Simulation summary

Task: estimate the RPBE//rev-vdW-DF2 result for an adsorbate layer of CN on Mo3Si(110) with Si termination (in-plane cell area 1.35 nm²) (remark: not checked against measurements; lies above a mixture of thinner and denser layers in rev-vdW-DF2).
Answer: average formation energy per adsorbate at a coverage of 3.0 nm⁻², relative to gas-phase CH4, NH3 and H2 3.06 eV